DFT results

crystal; symmetry; experiment; theory; result
VF3; R-3c; density 3.363 g/cm³ (292 K), cohesive energy 5.09 eV per atom (heats of formation); r2SCAN; "D_calc 3.58 g/cm3; energy above the convex hull of competing phases -123 meV/atom; cohesion energy 5.11 eV/atom"
K2CuNiCl6; P2_1/c; -; r2SCAN+rVV10; "D_calc 3.12 g/cm3; cohesion energy 3.37 eV/atom"
Sr2FeRuO6; I4/m; -; r2SCAN+U; "D_calc 5.89 g/cm3; energy above the convex hull of competing phases -59 meV/atom"
PbAu2O4; I4_1/a; -; PBE; "D_calc 10.61 g/cm3; energy above the convex hull of competing phases -114 meV/atom; cohesion energy 3.58 eV/atom"
SrPt2AuGa2; Cmmm; -; r2SCAN; "D_calc 11.75 g/cm3; energy above the convex hull of competing phases 51 meV/atom; electronic density of states at the Fermi level N(EF) 0.38 per eV per atom"
V3F8; R-3; -; r2SCAN+U; "D_calc 3.82 g/cm3; energy above the convex hull of competing phases 47 meV/atom; electronic density of states at the Fermi level N(EF) 0.27 per eV per atom"
GdZn3P3; P63/mmc; -; r2SCAN+rVV10; "D_calc 5.50 g/cm3; energy above the convex hull of competing phases -29 meV/atom; cohesion energy 3.58 eV/atom"
HoScO2Cl2; Pmmn; -; r2SCAN+rVV10; "D_calc 4.81 g/cm3; energy above the convex hull of competing phases 39 meV/atom"